| Compound | Space group | System | Method | Remark | Result |
|---|---|---|---|---|---|
| TaV$_7$ | I4/mmm | - | DFT-HSE06 | - | volume 13.7 Å3/atom |
| AlIn$_2$Se$_3$ | P1 | +1.2% uniaxial strain along [010] | HSE06+D3 | - | maximum distance from Al to its first-shell neighbors 2.694 Å; mean lateral strain ε$_{lat}$ -0.307 % |
| Cs$_2$HI | P4/mbm | - | DFT-PBEsol | - | softest optical mode frequency at q = 0 (negative if unstable) -25.36 cm⁻¹ |
| TiVSn$_2$S$_8$ | P$\bar{3}$m1 | - | HLE17 | - | net spin moment 0.08 Bohr magnetons per atom |
| PdPt$_2$Al | P4/mmm | - | SevenNet-0 (machine-learned potential) | without LO-TO splitting | highest Γ-point phonon frequency 166 cm⁻¹ |
| TaCrW2C3 | R3m | - | PET-OMat-S (machine-learned potential) | - | bulk modulus B$_0$ 296 GPa |
| Cu$_2$SiSe$_3$ | Cmc2$_1$ | - | revPBE0 | - | theoretical energy band gap 2.42 eV |
| V$_6$Ni$_3$Pt | Amm2 | at 12 GPa | DFT-r2SCAN | doubtful | lattice parameter b 3.491 Å |
| ZrV$_2$WN$_2$ | I$\bar{4}$m2 | - | DFT-r2SCAN | - | calculated density 9.478 g/cm³; mean nearest-neighbour (NN) spacing 2.105 Å; length of lattice vector a 6.174 Å; cell length c 14.89 Å |
| Hf6Al2PN | C2/m | - | HSEsol | - | theoretical energy band gap 0.00 eV |
| ZrTaNbWS8 | Cm | - | optB88-vdW | - | theoretical energy band gap 0.00 eV |
| WPd$_3$ | Pm$\bar{3}$n | - | DFT-PBEsol | - | electronic DOS in a window of about ±0.2 eV centered on the Fermi energy 0.338 states/eV per atom; G$_{VRH}$ 68.29 GPa; polycrystalline Young's modulus (Hill) 187.9 GPa; C$_{11}$ 485.9 GPa; C$_{12}$ 134.5 GPa; C$_{44}$ 31.76 GPa |
| ZrTa4Mo | Amm2 | - | EAM (force field) | - | volume 18.2 Å3/atom |
| PtFe2CoNi | P4mm | - | DFT-PBEsol | - | electronic DOS in a window of about ±0.2 eV centered on the Fermi energy 0.972 states/eV per atom; spin polarization near the Fermi level -54.41 %; largest single-site spin moment (m$_{max}$) 2.858 Bohr magnetons |
| BaSrNH | P63mc | - | DFT-r2SCAN | - | calculated density 4.471 g/cm³; mean nearest-neighbour (NN) spacing 2.525 Å; length of lattice vector a 4.496 Å; cell length c 10.18 Å; avg. NN distance at the Sr site (5 neighbors) 2.577 Å |
| germanium tetrahydride | P2$_1$2$_1$2$_1$ | - | G0W0+BSE | - | binding energy of the first direct exciton 1.178 eV; excitation energy of the lowest-lying bright excitonic state 8.275 eV; optical absorption threshold at 10 per micron 8.056 eV; R at 589 nm 5.392 %; optical constant n at 589 nm 1.605; optical constant n at 193 nm 1.952 |